Simulation summary

Crystal, Case, Method, Remark, ¹⁷O quadrupole coupling C_Q (eQV_zz/h) [MHz]
InGaZnO4 in a low-density amorphous state at 4.75 g/cm³, "O atom (bonded to 3 In and 1 Zn; 2.79 Å from the defect) at interstitial H (charge -1; as H on metal; nearest metals Ga at 1.7 Å, In at 2.0 Å, In at 2.4 Å, In at 3.2 Å and Ga at 3.4 Å)", LAK on r2SCAN geometries, such values missed their lab check; a learned potential made the glass; usually not the lowest form at this charge, 1.40